crystal, space group, theory, formation energy [eV/atom]
orthorhombic NiSnAs, Pmn21, r2SCAN meta-GGA, -0.2
rhombohedral Rb3Be2F8, R-3m, r2SCAN meta-GGA, -3.0